low-density a-InGaZnO4 (ρ = 4.75 g/cm³), In atom (bonded to 5 O; 2.65 Å from the defect) at an O vacancy holding two H (charge 0; as two H on metals; the missing O was bonded to 1 Ga and 2 Zn; nearest metals Ga at 1.8 Å, Zn at 2.0 Å, Zn at 2.8 Å, In at 2.9 Å and Ga at 3.7 Å) | r²SCAN (remark: not checked against measurements; a learned potential made the glass; with the core hole its sign may differ) | initial-state In 1s binding-energy shift (relative to its element's mean in the defect-free film) 0.13 eV | initial-state In 1s binding-energy shift (relative to the same atom without the defect) 0.06 eV